half-Heusler TiNiPb (F-43m) / DFT-r2SCAN / electrons per atom (filled shells, Ti 3d): 2.9 / band centre from the valence band top (filled shells, Ti 3d): -1.59 eV / electrons per atom (filled shells, Ni 3d): 8.8 / band centre from the valence band top (filled shells, Ni 3d): -2.20 eV / electrons per atom (filled shells, Pb 6s): 1.5 / band centre from the valence band top (filled shells, Pb 6s): -9.26 eV
potassium sodium protactinium selenide K$_{4}$NaPa$_{3}$Se$_{8}$ (R-3m) / r2SCAN+rVV10 / electrons per atom (filled shells, K 3p): 6.0 / band centre from the Fermi level (filled shells, K 3p): -15.07 eV / electrons per atom (filled shells, Pa 6d): 2.4 / electrons per atom (filled shells, Pa 5f): 1.8 / band centre from the Fermi level (filled shells, Pa 5f): -1.09 eV / electrons per atom (filled shells, Se 4p): 4.7
K2AgCl3F (Immm) / r2SCAN+rVV10 / electrons per atom (filled shells, F 2p): 5.7 / band centre from the Fermi level (filled shells, F 2p): -3.42 eV
intermetallic Co$_{2}$Ni (Cmcm) / DFT-r2SCAN / electrons per atom (filled shells, Co 3d): 7.8 / band centre from the Fermi level (filled shells, Co 3d): -2.80 eV / electrons per atom (filled shells, Ni 3d): 8.8 / band centre from the Fermi level (filled shells, Ni 3d): -2.41 eV
ZrMn4P2 (P42/mnm) / DFT-r2SCAN / electrons per atom (filled shells, Zr 4d): 3.3 / band centre from the Fermi level (filled shells, Zr 4d): -2.96 eV / electrons per atom (filled shells, Mn 3d): 5.8 / band centre from the Fermi level (filled shells, Mn 3d): -2.64 eV / electrons per atom (filled shells, P 3p): 3.9 / band centre from the Fermi level (filled shells, P 3p): -5.27 eV
CaAsS$_{3}$ (P2$_{1}$/c) / DFT-r2SCAN / electrons per atom (filled shells, As 4s): 1.4 / band centre from the valence band top (filled shells, As 4s): -12.42 eV / electrons per atom (filled shells, As 4p): 2.9 / electrons per atom (filled shells, S 3p): 4.8 / band centre from the valence band top (filled shells, S 3p): -1.86 eV
C$_{8}$H$_{24}$F$_{6}$N$_{2}$Tc (R-3) / r2SCAN+rVV10 / electrons per atom (filled shells, N 2p): 2.4 / band centre from the valence band top (filled shells, N 2p): -6.44 eV / electrons per atom (filled shells, H 1s): 0.6 / band centre from the valence band top (filled shells, H 1s): -5.61 eV / electrons per atom (filled shells, Tc 4d): 4.5 / band centre from the valence band top (filled shells, Tc 4d): -3.17 eV
Sc2TiZnC (P4/mmm) / DFT-r2SCAN / electrons per atom (filled shells, Sc 3d): 1.9 / band centre from the Fermi level (filled shells, Sc 3d): -1.66 eV / electrons per atom (filled shells, Ti 3d): 2.8 / band centre from the Fermi level (filled shells, Ti 3d): -1.55 eV / electrons per atom (filled shells, Zn 3d): 9.9 / band centre from the Fermi level (filled shells, Zn 3d): -6.54 eV
lithium uranium fluoride LiUF$_{4}$ (C2/c) / r2SCAN+U / electrons per atom (filled shells, U 6d): 0.9 / band centre from the valence band top (filled shells, U 6d): -7.60 eV / electrons per atom (filled shells, U 5f): 3.2 / band centre from the valence band top (filled shells, U 5f): -0.09 eV / electrons per atom (filled shells, F 2p): 5.6 / band centre from the valence band top (filled shells, F 2p): -6.88 eV
fcc Y (Fm-3m) / DFT-r2SCAN / electrons per atom (filled shells, Y 4d): 2.1 / band centre from the Fermi level (filled shells, Y 4d): -0.84 eV
lanthanum cobalt indium telluride La$_{4}$CoInTe (Cmcm) / DFT-r2SCAN / electrons per atom (filled shells, La 5d): 2.2 / band centre from the Fermi level (filled shells, La 5d): -1.92 eV / electrons per atom (filled shells, La 4f): 0.2 / band centre from the Fermi level (filled shells, La 4f): -1.42 eV / electrons per atom (filled shells, Co 3d): 7.9 / band centre from the Fermi level (filled shells, Co 3d): -2.20 eV
lanthanum iron boride La$_{2}$FeB$_{10}$ (Pbam) / DFT-r2SCAN / electrons per atom (filled shells, B 2p): 2.4 / band centre from the Fermi level (filled shells, B 2p): -4.73 eV
lanthanum palladium antimonide LaPd$_{2}$Sb$_{2}$ (P4/nmm) / DFT-r2SCAN / electrons per atom (filled shells, La 5d): 2.1 / band centre from the Fermi level (filled shells, La 5d): -2.45 eV / electrons per atom (filled shells, La 4f): 0.2 / band centre from the Fermi level (filled shells, La 4f): -1.70 eV / electrons per atom (filled shells, Pd 4d): 9.3 / band centre from the Fermi level (filled shells, Pd 4d): -3.52 eV
intermetallic Ti$_{3}$CoIr$_{2}$ (P4/mmm) / DFT-r2SCAN / electrons per atom (filled shells, Ti 3d): 2.9 / band centre from the Fermi level (filled shells, Ti 3d): -2.73 eV / electrons per atom (filled shells, Co 3d): 7.8 / band centre from the Fermi level (filled shells, Co 3d): -2.73 eV / electrons per atom (filled shells, Ir 5d): 8.0 / band centre from the Fermi level (filled shells, Ir 5d): -3.80 eV
TaAsO4 (P-1) / DFT-r2SCAN / electrons per atom (filled shells, Ta 5d): 2.3 / band centre from the valence band top (filled shells, Ta 5d): -4.52 eV / electrons per atom (filled shells, As 4s): 1.4 / band centre from the valence band top (filled shells, As 4s): -6.80 eV / electrons per atom (filled shells, As 4p): 1.6 / band centre from the valence band top (filled shells, As 4p): -4.00 eV
cesium bismuth copper bromide Cs$_{2}$BiCuBr$_{6}$ (Fm-3m) / r2SCAN+rVV10 / electrons per atom (filled shells, Cs 5p): 6.0 / band centre from the valence band top (filled shells, Cs 5p): -8.32 eV / electrons per atom (filled shells, Bi 6s): 2.0 / band centre from the valence band top (filled shells, Bi 6s): -10.83 eV / electrons per atom (filled shells, Bi 6p): 2.1 / electrons per atom (filled shells, Cu 3d): 9.8
Pd4Zn2GaSn (P4/mmm) / DFT-r2SCAN / electrons per atom (filled shells, Ga 4p): 2.5 / band centre from the Fermi level (filled shells, Ga 4p): -3.87 eV / electrons per atom (filled shells, Sn 5s): 1.4 / band centre from the Fermi level (filled shells, Sn 5s): -8.45 eV / electrons per atom (filled shells, Sn 5p): 3.1 / band centre from the Fermi level (filled shells, Sn 5p): -4.03 eV
Zr2Rh5ZnB2 (P4/mbm, #127) / DFT-r2SCAN / electrons per atom (filled shells, B 2p): 2.5 / band centre from the Fermi level (filled shells, B 2p): -4.64 eV
Y3Rh2Sn7 (Cmmm) / DFT-r2SCAN / electrons per atom (filled shells, Sn 5p): 2.7 / band centre from the Fermi level (filled shells, Sn 5p): -3.23 eV
lanthanum platinum zinc phosphide La$_{2}$Pt$_{6}$ZnP (Pmmn) / DFT-r2SCAN / electrons per atom (filled shells, Zn 3d): 9.9 / band centre from the Fermi level (filled shells, Zn 3d): -7.42 eV / electrons per atom (filled shells, P 3p): 3.5 / band centre from the Fermi level (filled shells, P 3p): -5.54 eV
calcium cobalt nitride Ca$_{3}$CoN$_{3}$ (P6$_{3}$/m) / DFT-r2SCAN / electrons per atom (filled shells, Co 3d): 7.2 / band centre from the valence band top (filled shells, Co 3d): -3.54 eV / electrons per atom (filled shells, N 2p): 4.6 / band centre from the valence band top (filled shells, N 2p): -2.42 eV
intermetallic RhPtBi$_{2}$ (P-3m1) / DFT-r2SCAN / electrons per atom (filled shells, Bi 6p): 3.0 / band centre from the Fermi level (filled shells, Bi 6p): -3.73 eV
La$_{8}$IrSe$_{4}$S$_{3}$ (R-3m) / r2SCAN+rVV10 / electrons per atom (filled shells, La 5d): 2.1 / electrons per atom (filled shells, La 4f): 0.2 / band centre from the Fermi level (filled shells, La 4f): -2.54 eV / electrons per atom (filled shells, Ir 5d): 7.9 / band centre from the Fermi level (filled shells, Ir 5d): -2.74 eV / electrons per atom (filled shells, Se 4p): 4.5
K$_{2}$Na$_{2}$SeS (P4mm) / r2SCAN+rVV10 / electrons per atom (filled shells, K 3p): 6.0 / band centre from the valence band top (filled shells, K 3p): -13.34 eV / electrons per atom (filled shells, Se 4p): 5.4 / band centre from the valence band top (filled shells, Se 4p): -0.63 eV / electrons per atom (filled shells, S 3p): 5.4 / band centre from the valence band top (filled shells, S 3p): -0.72 eV